Calculated properties

We ran r2SCAN meta-GGA on a Ga atom (neighbours O at 1.84, 1.86 and 1.89 Å; H at 1.56 Å; nearest metal Ga at 2.78 Å; 1.56 Å from the defect) at an O vacancy holding one H (charge -1; as H on metal; the missing O was bonded to 3 Ga; nearest metals Ga at 1.2 Å, Ga at 1.8 Å, Ga at 2.8 Å, Ga at 2.9 Å and Zn at 3.5 Å) in amorphous Ga-Zn oxide (Ga:Zn = 2:1) (remark: not checked against measurements; a learned potential made the glass; metals trap two of the electrons; without the cell's charged background, about 0.2 eV higher per unit of positive charge; with the core hole its sign may differ) and found that its initial-state gallium 1s core-electron binding energy minus its mean value in the film without defects is -0.22 eV and its initial-state gallium 1s core-electron binding energy minus that of the same atom without the defect is -0.33 eV. When a Ga atom (bonded to 5 O; 3.78 Å from the defect) at an O vacancy (charge 0; the missing O was bonded to 3 Ga and 1 Zn; nearest metals Ga at 1.4 Å, Ga at 1.8 Å, Ga at 2.4 Å, Zn at 2.5 Å and Ga at 3.7 Å) in amorphous 1:4:1 indium-gallium-zinc oxide is calculated with r2SCAN meta-GGA (remark: not checked against measurements; a learned potential made the glass; with the core hole its sign may differ), the initial-state gallium 1s core-electron binding energy minus its mean value in the film without defects is -0.08 eV and the initial-state gallium 1s core-electron binding energy minus that of the same atom without the defect is -0.10 eV. When a Ga atom (bonded to 5 O; 3.72 Å from the defect) at interstitial H (charge -1; as a hydroxyl; nearest metals Ga at 2.2 Å, Ga at 2.4 Å, In at 2.7 Å, In at 3.0 Å and Ga at 3.2 Å) in amorphous ternary oxide containing indium and gallium in a mole ratio of 1 to 5 is calculated with r2SCAN meta-GGA (remark: not checked against measurements; a learned potential made the glass; metals trap two of the electrons, and in HSE06 such forms are almost never as stable as charge +1; includes a lasting rearrangement of the glass; without the cell's charged background, about 0.2 eV higher per unit of positive charge; with the core hole its sign may differ), the initial-state gallium 1s core-electron binding energy minus its mean value in the film without defects is 0.32 eV and the initial-state gallium 1s core-electron binding energy minus that of the same atom without the defect is 0.08 eV.